Simulation summary

tetracobalt nitride (Co$_{4}$N) [Pm$\bar{3}$m], Cu incorporated on the Co sublattice (Cu$_{Co}$) (12-fold site), 1 in 32
functional: r2SCAN meta-GGA
density of states within about 0.4 eV of the Fermi energy: 0.861 states/eV per atom
near-E$_{F}$ spin polarization: -77.82 %
net μ$_{spin}$ per cell: 51.79 μB
maximum atom-resolved spin moment: 2.111 μB

Zr$_{4}$NiS$_{8}$ [C2/m]
functional: BEEF-vdW
density of states within about 0.4 eV of the Fermi energy: 0.358 states/eV per atom

YHfGe [P4/nmm], Zr incorporated on the Hf sublattice (Zr$_{Hf}$), 1 in 8
functional: mBEEF
density of states within about 0.4 eV of the Fermi energy: 0.714 states/eV per atom

GaAl$_{2}$N$_{2}$P [P3m1], Pb incorporated on the Al sublattice (Pb$_{Al}$) (site 3 of 4), 1 in 16
functional: DFT-LDA
density of states within about 0.4 eV of the Fermi energy: 0.098 states/eV per atom

Zr$_{5}$TaN$_{6}$ [Pm], As incorporated on the N sublattice (As$_{N}$) (next to 1 Ta and 5 Zr), 1 in 12
functional: OFR2
density of states within about 0.4 eV of the Fermi energy: 0.340 states/eV per atom

Rh$_{3}$CuAl$_{4}$ [Pmmm], Ni incorporated on the Cu sublattice (Ni$_{Cu}$), 1 in 4
functional: DFT (PBEsol)
density of states within about 0.4 eV of the Fermi energy: 0.384 states/eV per atom

Pt2Si [P31m], Cr substituting for Si (site 1 of 2), 1 in 9
functional: r2SCAN meta-GGA
density of states within about 0.4 eV of the Fermi energy: 0.313 states/eV per atom
near-E$_{F}$ spin polarization: 28.70 %
net μ$_{spin}$ per cell: 3.142 μB
maximum atom-resolved spin moment: 2.994 μB

CaLa$_{3}$Te$_{4}$ [Cmmm], neutral Ca interstitial (Ca$_{i}$), 32-atom cell
functional: r²SCAN+SOC
density of states within about 0.4 eV of the Fermi energy: 0.578 states/eV per atom

La$_{3}$SeS$_{2}$ [P$\bar{3}$m1], neutral La interstitial (La$_{i}$), 24-atom cell
functional: TM
density of states within about 0.4 eV of the Fermi energy: 0.531 states/eV per atom

YV$_{2}$Al$_{4}$ [I4/mmm], neutral vacancy on the Y sublattice (v$_{Y}$), 28-atom cell
functional: DFT (PBEsol)
density of states within about 0.4 eV of the Fermi energy: 0.760 states/eV per atom

In$_{2}$Al$_{2}$SeS$_{3}$ [Cm]
functional: r2SCAN meta-GGA
density of states within about 0.4 eV of the Fermi energy: 0.065 states/eV per atom

La$_{2}$Au$_{4}$AgGa$_{3}$ [C222], Li incorporated on the Au sublattice (Li$_{Au}$) (site 2 of 3), 1 in 12
functional: HISS
density of states within about 0.4 eV of the Fermi energy: 0.454 states/eV per atom

IrCo$_{3}$Si$_{2}$ [Pmc2$_{1}$], neutral vacancy on the Si sublattice (V$_{Si}$) (10-fold site), 24-atom cell
functional: HSE06 hybrid DFT
density of states within about 0.4 eV of the Fermi energy: 0.203 states/eV per atom
near-E$_{F}$ spin polarization: -0.72 %
net μ$_{spin}$ per cell: 16.97 μB
maximum atom-resolved spin moment: 1.964 μB

La2PdSb2 [P63mc]
functional: HSE06 hybrid DFT
remark: doubtful
density of states within about 0.4 eV of the Fermi energy: 0.140 states/eV per atom

Ta$_{4}$FeP [P4/mcc], Zn incorporated on the Fe sublattice (Zn$_{Fe}$), 1 in 4
functional: r2SCAN meta-GGA
density of states within about 0.4 eV of the Fermi energy: 0.735 states/eV per atom

NbPd$_{5}$Al [P4/mmm], Zn incorporated on the Pd sublattice (Zn$_{Pd}$) (11-fold site), 1 in 20
functional: HSE06 hybrid DFT
density of states within about 0.4 eV of the Fermi energy: 0.451 states/eV per atom

TaNb$_{2}$MoGe$_{8}$ [Pm], Al incorporated on the Ge sublattice (Al$_{Ge}$) (site 1 of 8), 1 in 16
functional: vdW-DF2
density of states within about 0.4 eV of the Fermi energy: 0.598 states/eV per atom

SrCa$_{2}$LaIr [P4/mmm], neutral vacancy on the Ca sublattice (V$_{Ca}$) (site 2 of 2), 30-atom cell
functional: vdW-DF
density of states within about 0.4 eV of the Fermi energy: 0.758 states/eV per atom

SrMgPdSi$_{2}$ [I$\bar{4}$m2], Pt incorporated on the Pd sublattice (Pt$_{Pd}$), 1 in 5
functional: r²SCAN+rVV10
density of states within about 0.4 eV of the Fermi energy: 0.325 states/eV per atom

V$_{3}$Rh [Pm$\bar{3}$n]
functional: DFT (PBEsol)
density of states within about 0.4 eV of the Fermi energy: 0.961 states/eV per atom

TaCoAl$_{2}$ [P4/mmm]
functional: HSE06 hybrid DFT
density of states within about 0.4 eV of the Fermi energy: 0.305 states/eV per atom

MnAu5Al [P4/mmm], Co substituting for Mn, 1 in 4
functional: DFT (PBEsol)
density of states within about 0.4 eV of the Fermi energy: 0.481 states/eV per atom
near-E$_{F}$ spin polarization: 18.92 %
net μ$_{spin}$ per cell: 2.635 μB
maximum atom-resolved spin moment: 4.246 μB

ZrFe$_{3}$B$_{2}$ [P6/mmm]
functional: v2-sregTM
density of states within about 0.4 eV of the Fermi energy: 0.696 states/eV per atom
near-E$_{F}$ spin polarization: -40.07 %
maximum atom-resolved spin moment: 1.051 μB

Ru$_{2}$Al$_{3}$ [I4/mmm], As incorporated on the Ru sublattice (As$_{Ru}$), 5.56% As
functional: HSE06 hybrid DFT
density of states within about 0.4 eV of the Fermi energy: 0.185 states/eV per atom